detailed balance with unit sticking on rev-vdW-DF2 gives IrCl3 adsorbed on Ir(111) (remark: this method missed its lab check on binding energies) a log10 of the desorption rate constant in s⁻¹ (200 °C) of -30.1, a log10 of the desorption rate constant in s⁻¹ (300 °C) of -21.7 and a log10 of the desorption rate constant in s⁻¹ (400 °C) of -15.7.
r²SCAN gives a Si dangling bond (backed by one Ge, one O and one Si) with added O near the interface of HfO2/SiO2 on Si0.75Ge0.25(001) strained to Si (interface 1 (upper (001) face of Si0.75Ge0.25 under SiO2), 0.6 Å into Si0.75Ge0.25) (remark: one site in one model; the site was built around H, so may be tight; a lower structure may be missing; the passivant also bonds to other atoms; not checked against measurements) a binding energy (positive if bound) relative to a free O atom (charge -1 before and after) of 7.08 eV, a binding energy (positive if bound) relative to a free O atom (Fermi level at mid-gap of Si0.75Ge0.25) of 6.48 eV and a binding energy (positive if bound) relative to a free O atom (Fermi level at the CBM of Si0.75Ge0.25) of 6.76 eV.
r2SCAN+rVV10 predicts that the reaction pyrrole → NC4H4* + H* (by N-H scission) on bare tungsten(110) (supercell area of 1.13 nm²) (remark: not checked against measurements) has a reaction energy (from the separated reactants to the adsorbed products) of -3.09 eV.
ωB97M-V//r2SCAN+rVV10 gives the reaction CH3* + H* → CH4(g) (recombinative desorption) at two bonded surface atoms (Ga-CH3 and N-H) on otherwise uncovered (10-10) surface of Al0.25Ga0.75N (surface supercell of 1.29 nm²) (remark: r2SCAN+rVV10 missed its lab check on barriers; one random arrangement of the alloy) an activation barrier of 2.61 eV and a reverse barrier (from the adsorbed products) of 1.13 eV.
harmonic transition-state theory on optB88-vdW//rev-vdW-DF2 predicts that the reaction Ru(chd)(CO)3* → Ru(chd)(CO)2* + CO* on Ru(0001) precovered with 5.0 O per nm² (1.59 nm² cell, chd: 1,3-cyclohexadiene) (remark: the same calculation in rev-vdW-DF2 missed its lab check on clean surfaces' barriers; may be too fast, as any rise to the separated fragments isn't counted) has a log10 of the forward rate constant in s⁻¹ (200 °C) of 12.0, a log10 of the forward rate constant in s⁻¹ (300 °C) of 12.2, a log10 of the forward rate constant in s⁻¹ (400 °C) of 12.4 and a log10 of the reaction probability per collision from the gas (300 °C, if the layer doesn't block it) of 0.0.
r2SCAN ΔSCF gives an O atom (neighbours Ga at 1.83 Å (which has 4 O), Ga at 1.83 Å (4 O), Zn at 1.90 Å (4 O)) in a-In–Ga–Zn–O with cation ratio In:Ga:Zn = 1:4:1 (sample 1, generated by quenching, no defect introduced) (remark: not checked against measurements; a learned potential made the glass) a core-level O 1s binding-energy shift (relative to its element's mean in the defect-free film) of 0.42 eV.
r2SCAN-D4//PBE0-D3(BJ) predicts that the gas-phase reaction IrCl3 + NH3 → IrCl2(NH2) + HCl (remark: not checked against measurements) has a reaction enthalpy at 298 K of 3.1 kJ/mol.
r2SCAN+rVV10 predicts that a gain peak (mostly the antisymmetric deformation of CH3 bonded to N; the higher in wavenumber of 2 such) in the infrared difference spectrum (after less before, reacting groups only, field normal to the surface, 20 cm-1 line width) of the step SiMe3(NMe2) → SiMe3* + NMe2* on adsorbate-free monoclinic HfO2(-111) (simulation cell of 1.3 nm²) (remark: such values missed their lab check in r2SCAN+rVV10; the product may have lower forms) has a harmonic wavenumber of 1538 cm-1.
ωB97M-V/SMD//B3LYP-D4 gives the HF + Si(GeH3)(OSiH3)3 reaction yielding SiF(OSiH3)3 + GeH4 in water (1 M in pure H2O, no dissociation, no explicit solvent waters) (remark: checked against only a few measurements; the continuum hydrates HF too weakly) a Gibbs energy of reaction at 25 °C of -142.6 kJ/mol and an electronic energy of reaction of -134.5 kJ/mol.
r²SCAN predicts that V_O containing one H in amorphous In_3Ga_2Zn_1O_x (charge state -1, H bonded to Zn (1.69 Å) and Ga (1.77 Å), closest O 2.34 Å away from H) (remark: a learned potential made the glass; this method's wavenumbers just missed their lab check) has a highest harmonic wavenumber of H of 1605 cm-1 and a Bader charge of H of -0.51 e.
RPBE//r2SCAN+rVV10 predicts that the reaction NH3(g) → NH2* + H* (dissociative adsorption) at the two atoms of the upper terrace's last dimer (bare Si and bare Si) on otherwise H-terminated Si(001)-(2×1) with rebonded SB steps (surface supercell of 4.73 nm²) (remark: not checked against measurements) has an adsorption energy before reaction (negative if bound) of -0.84 eV and a reaction energy (from the separated reactants to the product) of -1.82 eV.
r2SCAN-D4//ωB97X-D3(BJ) predicts that gaseous PtCl4 (name: platinum tetrachloride) (remark: the singlet is spin-contaminated, so the true gap is probably about twice this) has an electronic energy of the singlet relative to the triplet of 0.08 eV.